First-principles data

tetragonal Bi3FSr5 (space group I4/mcm, #140) | r2SCAN+rVV10 | average Sr Bader charge: 1.39 e | average Bi Bader charge: -2.02 e | average F Bader charge: -0.91 e
orthorhombic BiInLiO4 (space group Imma, #74) | DFT-r2SCAN | volume per atom: 14 Å^3/atom
Ir3ZnAl2 (space group P4/mmm) | DFT-r2SCAN | bare Drude plasma energy: 5.97 eV | minimum unscreened plasma energy over polarizations: 5.44 eV | percentage of solar radiation absorbed by an opaque slab: 44 % | light transmittance τ_v of a 10 nm layer: 33 % | average interband ε₂ between 800 and 2500 nm: 15
triclinic BiCdSb (space group P1, #1) | r2SCAN+rVV10 | number of 4d electrons per cadmium atom in filled states: 10 | occupied Cd 4d band centre relative to E_F: -9.18 eV | number of 6s electrons per bismuth atom in filled states: 1.9 | occupied Bi 6s band centre relative to E_F: -11.11 eV | number of 6p electrons per bismuth atom in filled states: 3.4 | occupied Bi 6p band centre relative to E_F: -2.99 eV
tetragonal CCaSnY2 (space group P4/mmm, #123) | DFT-r2SCAN (remark: metallic, and in good metals electrons carry most of the heat) | B/G ratio: 1.16 | longitudinal speed of sound: 5.75 km s⁻¹ | v_t: 3.64 km s⁻¹ | average speed of sound: 4.00 km s⁻¹ | Debye temperature: 414 K | amorphous limit of the lattice thermal conductivity: 0.88 W/(m K)
Sc3Ni8Sn (space group R3m) | DFT-r2SCAN | computed E_g (with SOC): 0.00 eV
WFe5Si4 (space group P4/mmm) | DFT-r2SCAN | volume per atom: 11 Å^3/atom
tetragonal Ca2NSbZn (space group P4/mmm, #123) | DFT-r2SCAN | DOS at E_F with SOC: 0.09 per eV per atom
zabuyelite (Li2CO3) (space group C2/c) | DFT-r2SCAN | avg. Bader vol. (Li): 3.1 Å3 | avg. Bader vol. (C): 2.9 Å3 | avg. Bader vol. (O): 16.2 Å3
TaPd2Pt (space group I-4m2) | DFT-r2SCAN | average Ta Bader charge: 1.70 e | average Pd Bader charge: -0.42 e | average Pt Bader charge: -0.86 e
trigonal CMoV (space group P3m1, #156) | DFT-r2SCAN | intraband plasma frequency: 5.24 eV | Fermi velocity v_F (rms): 5.08 ×10⁵ m/s | ρλ: 9.38 ×10⁻¹⁶ Ω m² | lowest free-carrier plasma energy: 4.97 eV | maximum plasma frequency: 5.75 eV | ρ × λ (best axis): 8.03 ×10⁻¹⁶ Ω m²
orthorhombic Cu4Ga4La3 (space group Immm, #71) | DFT-r2SCAN | imaginary part of the dielectric constant due to interband transitions at 3 eV: 8.7 | imaginary part of the dielectric constant due to interband transitions at 5 eV: 7.8